Computed values

LuScAl2O6 (space group R3)
functional: r²SCAN
remark: doubtful
electron effective mass: 4.02 m₀